r²SCAN predicts that Mg4NbRh5 [P4/mmm] has an unscreened intraband plasma energy of 4.00 eV, a minimum unscreened plasma energy over polarizations of 3.30 eV, a lowest volume plasmon energy Ep of 14.68 eV, a LSPR quality factor −ε′/ε″ (λ = 633 nm) of 0.11, a percentage of solar radiation absorbed by an opaque slab of 39 % and a VLT (10 nm film) of 26 %.

r²SCAN gives Ca3Ni7Sn2 [R-3m] a ratio of absorption cross-section to particle volume for a small sphere suspended in water at wavelengths of 400 to 700 nm of 23 μm²/μm³ and a ratio of absorption cross-section to particle volume for a small sphere suspended in water at wavelengths of 700 to 1350 nm of 5.1 μm²/μm³.